Simulation summary

ReS3TaTe (space group #156) by HSE06+D3(BJ) -> calculated band gap 0.00 eV
BrClH2K4 (space group #10), pressurized to 8 GPa by DFT-HSE06 -> calculated band gap 5.48 eV
FeLuO3 (space group #167) by DFT-r2SCAN -> calculated band gap 0.00 eV; vs measured: FeLuO3 (orthorhombic): optical gap 2.06 eV (powder, direct, UV-vis Tauc plot)
Mo (space group Pm-3n) by DFT-HSE06 -> calculated band gap 0.00 eV; vs measured: Mo (Im-3m): band gap 0 eV (a metal, no gap)
BaIn2P2 (space group R-3m) by r2SCANh -> calculated band gap 0.76 eV
Al4GaInP6 (space group #156), biaxially strained by -1% in the (0001) plane by DFT-HSE06 -> calculated band gap 1.69 eV
In2NZr2 (space group #166) by DFT-HSE06 -> calculated band gap 0.00 eV
Ag3Cd2 (space group #71), -1.5% uniaxial strain parallel to [001] by DFT-PBEsol -> calculated band gap 0.00 eV
GeLuTi (space group #129) by DFT-HSE06 -> calculated band gap 0.00 eV
Si3Sn (space group #8) by DFT-HSE06 -> calculated band gap 0.83 eV
C5CrSi2W2 (space group #156), lattice parameters set to W2HfSi2C5 values by rSCAN -> calculated band gap 0.00 eV
MoN2 (space group P63/mmc), +1.2% uniaxial strain along [11-20] by DFT-HSE06 -> calculated band gap 1.50 eV
Ti4Ru (space group R-3m) by DFT-HSE06 -> calculated band gap 0.00 eV
SnSe2 (space group P-4m2) by HSEsol -> calculated band gap 1.03 eV; vs measured: SnSe2 (phase not stated): band gap 1.0 eV (single crystal, indirect)
Bi3Rb3SSe3Te2 (space group #8) by DFT-HSE06 -> calculated band gap 1.60 eV
ZnTe (zinc telluride), +1.5% uniaxial strain parallel to [111] by CAM-B3LYP -> calculated band gap 4.64 eV; vs measured: unstrained ZnTe (F-43m): band gap 2.2 eV (approximate)
ZrGa2-type Al2Ti by PBEsol+DMFT -> calculated band gap 0.00 eV
Al4GaN5 (space group #71), (001) biaxial strain, ε_∥ = -3.6%, ε_⊥ = 0 by DFT-HSE06 -> calculated band gap 4.84 eV
Cu2FeI4 (space group #121) by DFT-HSE06 -> calculated band gap 2.60 eV
Au2CaP (space group #8) by DFT-r2SCAN -> calculated band gap 0.00 eV
Br3CdCl3RbY (space group #1) by r2SCAN0 -> calculated band gap 5.99 eV
BiNbO4 (bismuth niobate) (space group #36) by DFT-HSE06 -> calculated band gap 3.74 eV; vs measured: BiNbO4 (phase not stated): band gap 2.6 eV
AlGeNi (space group #216), uniaxial ε_[110] = +2.4%, ε_⊥ = 0 by DFT-HSE06 -> calculated band gap 0.00 eV
Cu2MgSn2 (space group #12) by DFT (LDA) -> calculated band gap 0.00 eV